Calculated properties

WC run on rhombohedral Al1 N4 Sc1 Y2 [No. 166], neutral antisite Al on the Sc sublattice, 32-site supercell, all Δμ = 0 relative to the elemental phases (remark: doubtful: it includes the strain energy of another functional's geometry) finished: defect formation energy = 2.43 eV
PET-OMAD-S (machine-learned potential) run on orthorhombic Ge1 Pb1 S1 Se1 [No. 31] finished: atomic volume = 24.1 A^3/atom
GGA-PBE run on orthorhombic Ge2 Nb1 Si2 Ta1 Ti2 [No. 25] finished: enthalpy of formation = -0.38 eV per atom
GGA-PBEsol run on (100)-oriented MnP-type platinum silicide surface, thickness t = 11.2 Å finished: density of states within about 0.2 eV of the Fermi energy = 0.277 states/eV per atom